First-principles data

* BiBr3 (C2/m): LDA computed band gap 2.59 eV